Simulation summary

Heusler GaPd2Sc was studied in LDA (VWN), where its density of states within about 0.2 eV of the Fermi level equals 0.494 states/eV per atom and its mean Fermi velocity equals 6.215 10⁵ m/s.
The (110) surface plane of CdDy (space group Pm-3m) (13.1 Å film) was studied in DFT-PBEsol, where its density of states within about 0.2 eV of the Fermi level equals 4.317 states/eV per atom, its spin polarisation near the Fermi level equals -78.79 % and its largest spin moment on one atom equals 4.631 μB.
Within DFT-HSE06, Mg3VRh4 (space group R-3m) is found to have a density of states within about 0.2 eV of the Fermi level of 0.384 states/eV per atom.
The (110) surface of CuAlGe (space group F-43m) (4.1 Å film) was studied in DFT-HSE06, where its density of states within about 0.2 eV of the Fermi level equals 0.187 states/eV per atom.
Within MS-PBEl, LaPdSi (space group P6_3/mmc) is found to have a density of states within about 0.2 eV of the Fermi level of 0.807 states/eV per atom.
A (100) surface slab of Ag3Au2 (about 10 Å thick) was studied in HSEsol (remark: doubtful), where its density of states within about 0.2 eV of the Fermi level equals 0.221 states/eV per atom.
A (001) surface slab of Ga2N5Sc3 (about 8 Å thick ({110} on the underlying cubic axes), with P for the outermost N) was studied in DFT-PBEsol, where its density of states within about 0.2 eV of the Fermi level equals 0.210 states/eV per atom.
The (110) surface of VCrFe2 (space group F-43m) (8.0 Å film) was studied in DFT-r2SCAN (remark: doubtful), where its density of states within about 0.2 eV of the Fermi level equals 1.017 states/eV per atom, its spin polarisation near the Fermi level equals 12.24 % and its largest spin moment on one atom equals 2.524 μB.
The (11-20) surface plane of CoCuRu2 (space group P-6m2) (3.9 Å film) was studied in HSEsol, where its density of states within about 0.2 eV of the Fermi level equals 0.346 states/eV per atom, its spin polarisation near the Fermi level equals -13.48 % and its largest spin moment on one atom equals 2.254 μB.
The (0001) surface of ZrTi6Ge4 (space group R-3m) (14.0 Å film) was studied in vdW-DF2, where its density of states within about 0.2 eV of the Fermi level equals 1.198 states/eV per atom.
Within WC, CoV (space group Pm-3m) is found to have a density of states within about 0.2 eV of the Fermi level of 1.050 states/eV per atom, a mean Fermi velocity of 2.582 10⁵ m/s, a spin polarisation near the Fermi level of 71.16 % and a largest spin moment on one atom of 1.216 μB.
Within TASK, Te4Zr5 (space group I4/m) is found to have a density of states within about 0.2 eV of the Fermi level of 0.547 states/eV per atom.
Within DFT-r2SCAN, a (100) film of Fe2CoPdNi2 (about 11 Å thick (on the ordered crystal's own axes), with Mn for the outermost Ni) is found to have a density of states within about 0.2 eV of the Fermi level of 0.658 states/eV per atom, a spin polarisation near the Fermi level of -57.63 % and a largest spin moment on one atom of 4.123 μB.
Within DFT-r2SCAN, the (110) surface plane of N5Sc4Ti (space group I4/mmm) (6.6 Å film) is found to have a density of states within about 0.2 eV of the Fermi level of 0.167 states/eV per atom.
The (100) surface plane of MoO4Ta (space group Cmmm) (13.9 Å film) was studied in DFT-r2SCAN, where its density of states within about 0.2 eV of the Fermi level equals 0.462 states/eV per atom.
Within DFT (LDA), the (111) surface plane of CIn2Ni6 (space group Fm-3m) (4.3 Å film) is found to have a density of states within about 0.2 eV of the Fermi level of 0.507 states/eV per atom.
Within DFT-HSE06, a (001) film of NiCuTe (about 12 Å thick (on the ordered crystal's own axes)) is found to have a density of states within about 0.2 eV of the Fermi level of 0.386 states/eV per atom.
The (100) surface of BaSr2Zn4 (space group Immm) (8.8 Å film) was studied in DFT-r2SCAN, where its density of states within about 0.2 eV of the Fermi level equals 0.816 states/eV per atom.
The (100) surface plane of GeOZr3 (space group Cmcm) (7.0 Å film) was studied in DFT (LDA), where its density of states within about 0.2 eV of the Fermi level equals 0.729 states/eV per atom.
Within TM, TaCu2Al (space group P4/mmm) is found to have a density of states within about 0.2 eV of the Fermi level of 0.479 states/eV per atom and a mean Fermi velocity of 5.976 10⁵ m/s.
Within BEEF-vdW, the (110) surface plane of Al4LaY5 (space group P4/mmm) (10.0 Å film) (remark: doubtful) is found to have a density of states within about 0.2 eV of the Fermi level of 0.867 states/eV per atom.
The (110) surface of Cr3Si4 (space group I4/mmm) (8.5 Å film) was studied in r²SCAN+rVV10, where its density of states within about 0.2 eV of the Fermi level equals 0.437 states/eV per atom.
The (110) surface plane of PdY3Zn2 (space group P4/mmm) (7.5 Å film) was studied in DFT-HSE06 (remark: doubtful), where its density of states within about 0.2 eV of the Fermi level equals 0.765 states/eV per atom.
The (100) surface plane of CrN5Nb4 (space group I4/m) (10.3 Å film) was studied in DFT-r2SCAN (remark: doubtful), where its density of states within about 0.2 eV of the Fermi level equals 0.327 states/eV per atom.
The (101) surface plane of Hf5RhSb2 (space group I4/mcm) (7.3 Å film) was studied in DFT-PBEsol, where its density of states within about 0.2 eV of the Fermi level equals 1.077 states/eV per atom.
Within DFT-PBEsol, the (0001) surface plane of AlCuW (space group P3_112) (6.4 Å film) is found to have a density of states within about 0.2 eV of the Fermi level of 0.698 states/eV per atom.
Within DFT-r2SCAN, the (010) surface plane of AlGa2Sr (space group Pnma) (10.4 Å film) (remark: doubtful) is found to have a density of states within about 0.2 eV of the Fermi level of 0.394 states/eV per atom.
The (110) surface of MgSc2Zn (space group Fm-3m) (7.3 Å film) was studied in BLYP, where its density of states within about 0.2 eV of the Fermi level equals 1.366 states/eV per atom.
Within MGGAC, Mo8Nb (space group I4/mmm) is found to have a density of states within about 0.2 eV of the Fermi level of 0.509 states/eV per atom.
Within r²SCAN+D3(BJ), In4PdY5 (space group P4/mmm) is found to have a density of states within about 0.2 eV of the Fermi level of 0.512 states/eV per atom.
Within DFT-r2SCAN, the (110) surface plane of Al5Ni2RhRu2 (space group P4mm) (6.3 Å film) is found to have a density of states within about 0.2 eV of the Fermi level of 0.450 states/eV per atom.
The (11-20) surface plane of BaCuZn2 (space group R3m) (8.6 Å film) was studied in DFT-r2SCAN, where its density of states within about 0.2 eV of the Fermi level equals 0.670 states/eV per atom.